Calculated properties

Al4ZrGeS10 (Amm2); PBEsol (remark: doubtful); effective mass of electrons 0.73 mₑ
Pb3F4Br2 (P-3m1); LDA; heat of formation -2.25 eV per atom
orthorhombic PdY (Cmcm, #63); mBEEF; heat of formation -1.02 eV per atom; vs measured: PdY (phase not stated): formation enthalpy = -190 kJ/mol, or -0.984 eV/atom (298 K, high temperature calorimetry)
Pb4Cd2Te5Se (C2/m), -3% biaxial strain in the (001) plane; SevenNet-l3i5 (machine-learned potential); mean atomic volume 31.3 Å3/atom
monoclinic C6H4N2Se (P21/c, #14), pressure: 1.5 GPa; HSE06+D3(BJ) (remark: without LO-TO splitting); top zone-centre optical mode 3248 1/cm
monoclinic BaGeS4Zn (P21/m, #11); PBEsol; heat of formation -0.97 eV per atom
cubic caesium hexafluorohafnate (Cs2HfF6) (Fm-3m, #225); SevenNet-0 (machine-learned potential); Hill shear modulus 4.94 GPa; Hill Young's modulus E_H 13.16 GPa; elastic constant C11 19.61 GPa; elastic constant C12 9.88 GPa; elastic constant C44 4.98 GPa; Poisson's ratio (Hill) 0.333
MgHg4STe4 (I-4m2); vdW-DF-C09; mean atomic volume 32.6 Å3/atom
monoclinic C4H9Cl2F3O3PTeSb (P21/c, #14); MS-PBEl; directional harmonic mean hole mass ⟨1/m_h*⟩⁻¹ 3.582 mₑ
Sr3GeO (Pnma), at 6 GPa; MN12-SX; computed lowest direct band-gap energy E_dir 0.619 eV; median optical transition energy 2.843 eV
tetragonal CoMn3 (P4/nmm, #129); PBEsol (remark: doubtful); mean atomic volume 10.3 Å3/atom
orthorhombic F3GaH3N (Aem2, #39), biaxially strained by +1.5% in the (010) plane; r2SCAN; strain energy 0.634 meV per atom; average in-plane stress (σ_xx + σ_yy)/2 (tensile > 0) 1.248 GPa
YSc3In2N6 (Amm2); HSE06; computed lowest direct band-gap energy E_dir 2.041 eV
tetragonal Ga2Ir2Mg (P4/mbm, #127); PET-MAD-S 1.6 (machine-learned potential); heat of formation -0.54 eV per atom
rhombohedral F2NiPt (R-3m, #166), +3.6% (0001) biaxial strain, out-of-plane dimension fixed; r²SCAN+rVV10; DOS within ~0.2 eV of E_F 0.687 states/eV per atom; mean Fermi velocity ⟨v_F⟩ 2.820 10⁵ m/s; DOS spin polarization near E_F 1.83 %; largest atomic spin magnetic moment 1.715 μB; strain energy 23.82 meV per atom; average in-plane stress (σ_xx + σ_yy)/2 (tensile > 0) 7.241 GPa
tetragonal CrTiV2 (P4/mmm, #123); HISS; computed band gap 0.00 eV
NiTa2Cl12 (P-1), -3.6% uniaxial strain along [100], other dimensions held; rVV10 (remark: doubtful); effective mass of electrons 3.90 mₑ
La3Pd4Zn4 (Immm); HSE06; computed band gap 0.00 eV
tetragonal Ag4HfSc3 (I4/mmm, #139), ordered I4/mmm structure with 50% unlike-atom pairs; AM05 (remark: doubtful: it includes the strain energy of another functional's geometry); heat of formation -0.17 eV per atom
tetragonal C3Ge4Si (I-42m, #121); r2SCAN; mean atomic volume 14.1 Å3/atom
trigonal Ga2Pd3 (P-3m1, #164); PBEsol; heat of formation -0.54 eV per atom
monoclinic O4PtSi2 (P21/c, #14); r²SCAN+rVV10; directional harmonic mean hole mass ⟨1/m_h*⟩⁻¹ 0.658 mₑ; median optical transition energy 6.966 eV
MnP-type ruthenium monophosphide, pressure: 4 GPa; PBEsol; mean atomic volume 12.9 Å3/atom
monoclinic Pb5S3SnTe3 (Cm, #8); PET-OMat-S (machine-learned potential) (remark: without LO-TO splitting); top zone-centre optical mode 193 1/cm
CsUF6 (R-3); HSE06; elastic constant C44 2.96 GPa; largest atomic spin magnetic moment 0.855 μB; Poisson's ratio (Hill) 0.228; v_L (polycrystal) 1.725 km/s; v_t (polycrystal) 1.024 km/s; elastic Debye temperature θ_D 121.8 K
cubic Bi3Sc4Se (Pm-3m, #221), ordered Immm structure with 50% unlike-atom pairs; PBEsol; heat of formation -0.92 eV per atom
InAu2Al2P5 (C2221); HSE06; computed band gap 0.00 eV
tetragonal Al3CrSc2Ti2 (I-4m2, #119); HSE06; computed band gap 0.00 eV
monoclinic Cd6S3SeTe2 (Cm, #8); Stillinger-Weber (force field); Hill shear modulus 29.53 GPa; Hill Young's modulus E_H 74.55 GPa; Poisson's ratio (Hill) 0.262; v_L (polycrystal) 4.108 km/s; v_t (polycrystal) 2.332 km/s; elastic Debye temperature θ_D 253.7 K
monoclinic ordered Ga2Si0.75Ge0.25O (C2, #5), biaxially strained by +3% in the (100) plane; optPBE-vdW; DOS within ~0.4 eV of E_F 0.105 states/eV per atom
tetragonal ClH4Na2O4Sc (P4/nmm, #129), at the lattice parameters of Na2H4AlO4Cl; PBEsol; static k value 6.7
trigonal As2BIn (P3m1, #156); r2SCAN; mass per unit volume 5.537 g/cm^3; nearest-neighbor distance averaged over all atoms 2.276 Å; a-axis lattice constant 3.815 Å; cell parameter along the c axis 13.11 Å; avg. 1NN shell distance (As site) 2.340 Å